DFT results

1. O vacancy near the interface of amorphous HfO2 on monolayer WS2, 6.1 Å deep in the a-HfO2 layer measured from interface 2, bonded to 3 Hf: HISS (remark: one site in one model; shallow levels aren't counted; a nearby site is lower; a lower state of another sort isn't counted; a lower structure may be missing) thermodynamically stable charge state over the entire 1L-WS2 band gap 2 e